Calculated properties

Q: What does PBEsol+DMFT give for SmNiO3 in Pm-3m (started as Pm-3m)?
A: The long-time d-shell moment in the paramagnet (maximum over sites) is 0.443 μ_B, the largest instantaneous d-electron local moment is 1.297 μ_B and the ratio of the quasiparticle effective mass to the band mass is 2.365.

Task: estimate the DFT (r2SCAN) result for rhombohedral perovskite lanthanum aluminate.
Answer: direction-averaged hole mass mh (harmonic mean) 1.626 m₀